First-principles data

* lithium nickelate in I41/amd, germanium at the nickel position (GeNi), 25% Ge: DFT (PBE) density of states N(E) averaged over approximately EF ± 0.4 eV 0.270 states/eV per atom, spin polarization near the Fermi level 8.10 %, total spin magnetic moment of the cell 1.95 μB, largest on-site spin moment 1.405 μB
* spinel lithium zinc niobate: PBE0@PBE calculated widest DOS gap near the Fermi level EF 5.669 eV, calculated gap between the highest occupied and lowest unoccupied levels 5.669 eV